LAK on r2SCAN geometries run on InGaZnO4 in a low-density amorphous state at 5.24 g/cm³, In atom (bonded to 5 O at 2.05 to 2.22 Å), defect-free, quenched sample 6 (remark: such values missed their lab check, which had only other elements; a learned potential made the glass) finished: quadrupole coupling C_Q of ¹¹⁵In = 153 MHz